We ran transition-state theory on r2SCAN+rVV10 on butylphosphonic acid adsorbed on methylated amorphous SiO2 (a model of SiOCH), with 2.8 Si-CH3 and 1.4 OH per nm² (1.45 nm² cell) (remark: not checked against measurements; one patch of a glass that a learned potential made; the slab may have a lower form) and found that its activation energy of non-dissociative desorption at 250 °C (Arrhenius) is 1.20 eV, its log10 of the prefactor of molecular desorption in s⁻¹ at 250 °C is 19.5, its log10 of the rate coefficient for molecular desorption in s⁻¹ at 150 °C is 5.1, its log10 of the rate coefficient for molecular desorption in s⁻¹ at 250 °C is 7.9, its log10 of the rate coefficient for molecular desorption in s⁻¹ at 350 °C is 9.7 and its log10 of the rate coefficient for molecular desorption in s⁻¹ at 450 °C is 11.1.